First-principles data

Pb3SnO6 (space group R-3) by TM (remark: doubtful: it includes the strain energy of another functional's geometry) => formation enthalpy -1.3 eV per atom
orthorhombic YGeNO2 (space group #74) by BLYP (remark: doubtful: it includes the strain energy of another functional's geometry) => formation enthalpy -1.7 eV per atom
monoclinic GaClBrI (space group #11) by r²SCAN+D3(BJ) => formation enthalpy -1.0 eV per atom
tetragonal Ba2Mg4P2SbAs (space group #107) by r2SCAN meta-GGA => formation enthalpy -1.0 eV per atom
orthorhombic platinum tin selenide (PtSnSe) (space group #29) by PET-MAD-S 1.6 (machine-learned potential) => formation enthalpy -0.6 eV per atom
orthorhombic intermetallic ScNi4Ga (space group #65) by optB86b-vdW => formation enthalpy -0.5 eV per atom
rhombohedral RbTlGe2Cl6 (space group #146) by r2SCAN meta-GGA (remark: doubtful: it relaxed to a cell whose proportions differ from the given one's by over 8%) => formation enthalpy -1.3 eV per atom
tetragonal PbB2Se4 (space group #97) by DFT-LDA => formation enthalpy -0.2 eV per atom
monoclinic In2GaAlP3As (space group #8) by DFT (PBEsol) => formation enthalpy -0.3 eV per atom
tetragonal intermetallic Hf3AgGa2 (space group #123) by HSE06 hybrid DFT => formation enthalpy -0.3 eV per atom
tetragonal intermetallic V2Cu3 (space group #139) by DFT (PBEsol) => formation enthalpy 0.1 eV per atom
Ag2CdSnSe2S2 (space group Pm) by DFT-LDA => formation enthalpy -0.3 eV per atom
PtAsS (space group Pmn21) by r²SCAN+rVV10 => formation enthalpy -0.5 eV per atom
tetragonal HfGeP (space group #129) by DFT (PBEsol) => formation enthalpy -0.8 eV per atom
MgAuP (space group P4/nmm) by TPSS (remark: doubtful: it includes the strain energy of another functional's geometry) => formation enthalpy -0.3 eV per atom
W2MoS5Te (space group P3m1) by rVV10 => formation enthalpy -0.7 eV per atom